DFT results

r²SCAN predicts that near-interface oxygen vacancy in a-Al<sub>2</sub>O<sub>3</sub>/a-InGaZn<sub>4</sub>O<sub>7</sub> (5.2 Å into the amorphous Al2O3 from interface 1, at a site bonded to 3 Al) (remark: one site in one model; shallow levels aren't counted; a nearby site is lower; a lower state of another sort isn't counted; includes a wider rearrangement of the stack; a lower structure may be missing) has a stable charge state across the a-InGaZn<sub>4</sub>O<sub>7</sub> band gap of 2 e.